First-principles data

When TiO2 (I4/m) is calculated with PBEsol, the magnetic moment is 0.00 μ_B/atom.
When Sr2(AsO4)Cl (Pbcm) is calculated with r2SCAN, the theoretical density is 4.11 g/cc, the signed distance to the hull of all other phases (positive above) is -14 meV/atom and the cohesive energy per atom is 5.01 eV per atom.
When RuTeSe (P2_13) (elements: metals) is calculated with r2SCAN, the lowest formation energy of an A_B + B_A antisite defect pair is 5.14 eV.
When AgGeH2SI3 (Cc) is calculated with HSE06, the volume is 32.2 Å³/atom.
We ran HSE06 on AgHF2 (I4/mcm) and found that its theoretical smallest direct band-gap energy E_g,dir is 3.64 eV and its theoretical band gap with SOC is 3.34 eV.
We ran vdW-DF-cx on Ga2Se5 (C2/m) and found that its theoretical density is 5.23 g/cc and its signed distance to the hull of all other phases (positive above) is 12 meV/atom.
We ran HSE06 on Ba8Ru7O24 (P3m1) and found that its theoretical smallest direct band-gap energy E_g,dir is 0.97 eV.
When TlAl15Sn8O32 (P1) is calculated with r2SCANh, the magnetic moment is 0.00 μ_B/atom.
We ran r2SCAN on PbO2 (I4/m) and found that its shear modulus of elasticity is 16 GPa and its Young's modulus of elasticity is 45 GPa.
When Ti4SnO10 (P-1) is calculated with HSE06, the volume is 10.7 Å³/atom.
When LaSF (P4/nmm) is calculated with HSE06, the theoretical smallest direct band-gap energy E_g,dir is 2.41 eV and the theoretical band gap with SOC is 2.34 eV. Experiment gives it an optical gap of 3.0 eV (tetragonal, PbFCl type, diffuse reflectance).
When CrGeTe2 (P4/mmm) is calculated with r2SCAN+rVV10, the volume is 24.5 Å³/atom.